{"compound": "NaMn2AuAs2", "space_group": "I4mm", "method": "r2SCAN+rVV10, averaged at 300 K", "average hole effective mass [m_e]": 0.41}
{"compound": "Mg2HgZn3", "space_group": "P63/mmc", "method": "r2SCAN", "enthalpy of formation [eV/atom]": -0.12}
{"compound": "Hf(SO4)2·4H2O", "space_group": "Fddd, no. 70", "method": "the Bethe-Salpeter equation (on r2SCAN's bands)", "first bright exciton's total oscillator strength [per nm³]": 0.18, "exciton singlet–triplet splitting [meV]": 122.2, "first bright exciton's oscillator strength in its most strongly absorbed polarisation [per nm³]": 0.5, "BSE binding energy of the lowest singlet exciton [eV]": 1.613, "splitting between the lowest singlet and the lowest bright exciton [meV]": 337, "energy difference ΔE between the first non-dark singlet state and the lowest singlet state [meV]": 0.000}
{"compound": "CeTiO4", "space_group": "P21/c, no. 14", "method": "r2SCAN", "modulus of rigidity [GPa]": 59, "elastic modulus [GPa]": 158}
{"compound": "Ti2GaH", "space_group": "I4/mcm, no. 140", "method": "r2SCAN+rVV10", "ρ [g/cm3]": 5.48, "energy above the lowest-energy combination of other phases [meV atom⁻¹]": -36, "cohesive energy [eV/atom]": 4.38, "density of states at the Fermi energy [per eV per atom]": 0.49}
{"compound": "WC-type molybdenum monocarbide", "method": "r2SCANh", "magnetization M [μB per atom]": 0.00}
{"compound": "BaCu5ZnP2", "space_group": "P4/mmm, no. 123", "method": "r2SCAN", "V/N [A^3/atom]": 16.2}
{"compound": "LaTc2BeSi2", "space_group": "P4/mmm, no. 123", "method": "a learned potential, quasi-harmonic to first order, on a structure that the potential relaxed and DFT didn't", "thermal expansion coefficient along the c axis at 300 K from a machine-learned potential [ppm/K]": 11.0}
{"compound": "LaSF", "space_group": "P4/nmm", "method": "r2SCAN", "optical dielectric constant calculated with r2SCAN": 5.20}
{"compound": "LiCaAuSn", "space_group": "F-43m", "method": "PBEsol", "V/N [A^3/atom]": 19.9}
{"compound": "IrI3 (iridium(III) iodide)", "space_group": "Cmcm, no. 63", "system": "nonmagnetic calculation", "method": "r2SCAN+rVV10", "enthalpy of formation [eV/atom]": -0.10}
{"compound": "PdAl2", "space_group": "Fm-3m, no. 225", "system": "wavelength: 633, thickness: 10", "method": "PBE", "CIELAB b*": 43, "C*": 43, "solar absorption efficiency of a flat surface [%]": 21, "luminous transmittance T_lum at a film thickness of 10 nm [%]": 64, "width of the energy window where the principal components of Re ε differ in sign [eV]": 0.00}